DFT results

time-dependent r²SCAN gives diopside (CaMgSi2O6) (space group C2/c) a main peak position of the TDDFT energy-loss function of 23.6 eV.